First-principles data

Q: What does r2SCAN give for EuRu2C2 [Fddd, no. 70]?
A: The E_form is -0.14 eV per atom.

Q: What does r2SCAN give for RbAuF6 [Pa-3, no. 205] (nonmagnetic calculation)?
A: The E_form is -1.69 eV per atom.

Task: estimate the r2SCAN result for ZnS2 [P-42_1m, no. 113].
Answer: E_form -0.50 eV per atom

Q: What does r2SCAN give for Zr2CoNi [Fm-3m]?
A: The E_form is -0.30 eV per atom.

Task: estimate the r2SCAN result for NpO3 [I4/mcm, no. 140].
Answer: E_form -2.97 eV per atom

When Zn3(PO4)2 (phase not stated) is measured, the formation enthalpy is -2899.5 kJ/mol (298 K).
Task: estimate the r2SCAN+rVV10 result for Zn3(PO4)2 [P-1].
Answer: E_form -2.16 eV per atom

Q: What does r2SCAN give for SmIrSi [I4_1md, no. 109]?
A: The E_form is -1.06 eV per atom.

Q: What does r2SCAN give for ZrIr5AuAl3 [P4/mmm]?
A: The E_form is -0.88 eV per atom.

Task: estimate the r2SCAN+rVV10 result for Rb2Yb5Si12 [P-4m2, no. 115].
Answer: E_form -0.45 eV per atom

Task: estimate the vdW-DF3-opt2 result for KRh2P2 [I4/mmm, no. 139].
Answer: E_form -0.74 eV per atom

Task: estimate the r2SCAN+rVV10 result for RbSbO2 [C2/c, no. 15].
Answer: E_form -1.68 eV per atom

Q: What does PBE give for Pd2TlIn2 [P-3m1, no. 164]?
A: The E_form is -0.32 eV per atom.

Task: estimate the r2SCAN+D4 result for LuTeBr [P21/m].
Answer: E_form -1.72 eV per atom

Q: What does r2SCAN give for Sc2ZrTiN4 [I4/mmm, no. 139]?
A: The E_form is -2.06 eV per atom.

In experiments on Ca(OH)2 (P-3m1), the formation enthalpy is -986.59 kJ/mol (298 K).
Q: What does r2SCAN give for Ca(OH)2 [Pnma, no. 62]?
A: The E_form is -2.00 eV per atom.

Q: What does r2SCAN give for SrLaAl4 [Imm2, no. 44]?
A: The E_form is -0.37 eV per atom.